Computed values

Formula & Space group & System & Theory & Remark & Result \\
\hline
RuIr3 & Pm-3m, cubic & (111) face, t_film = 8.8 Å & r2SCAN & - & computed electronic band gap 0.0 eV \\
Zr3CuAl3Si2 & P-62m, hexagonal & (10-10) face, t_film = 11.6 Å & PBEsol & - & surface formation energy 1.9 J m-2 \\
Bi2Fe4SO8 & Pm, monoclinic & intermediate pair & HSE06 & not the ground state; doubtful: it includes the strain energy of another functional's geometry & pair binding energy (negative = bound) -0.838 eV \\
RhNiCu4 & P4/mmm, tetragonal & (110) face, t_film = 5.4 Å & mBEEF & doubtful & work function Φ 4.8 eV \\
MgLa14Bi & P4/mmm, tetragonal & neutral antisite Mg on the La sublattice (Mg_La) (site 5 of 5), 32-atom simulation cell & HISS & doubtful: the cells may differ in a second way, such as a distortion that only some of them made, so their differences needn't come from the stated change & N(E) within ~0.4 eV of E_F 1.027 states/eV per atom \\
Fe7Rh & Im-3m, cubic & neutral Rh vacancy defect (Vac_Rh), 32-atom simulation cell & PBEsol+DMFT & - & maximum PM-phase persistent d-shell moment 2.291 μB; maximum instantaneous local moment of a d shell 2.614 μB \\
NaAuSe2 & P21/c, monoclinic & (010) face, t_film = 8.4 Å & vdW-DF-cx & - & E_vac − E_VBM 4.6 eV \\
Ta4Nb2C3 & P31m, trigonal & neutral N interstitial (N_i), vs. pure elements, 27 atoms/cell & PET-OMAD-S (machine-learned potential) & - & defect formation energy -2.3 eV \\